| crystal | space group | case | theory | remark | result |
|---|---|---|---|---|---|
| 4H-SiC | P63mc | As on Si's site next to Ge on Si's site, 4H polytype, charge +1, on the Si site with 4 C at 1.88 to 1.89 Å and the Si site with 4 C at 1.89 to 1.90 Å, atom: C with 2 Si at 1.89 Å, 1 As at 1.91 Å and 1 Ge at 1.98 Å, 1.9 Å from the defect | HSE06 ΔSCF on r²SCAN geometries | such values missed their lab check | ΔEB(C 1s) relative to the same site in the perfect lattice 1.16 eV; C 1s core-level shift with respect to the site-averaged pristine bulk value 1.13 eV |
| wurtzite AlN | - | beryllium dopant on an aluminum site adjacent to a nitrogen vacancy defect, charge +2, atom: Al with 4 N at 1.82 to 2.22 Å, 2.6 Å from the defect | HSE06 ΔSCF on r²SCAN geometries | such values missed their lab check, which had only other elements | change in aluminum 2p binding energy from its perfect-crystal value 1.39 eV |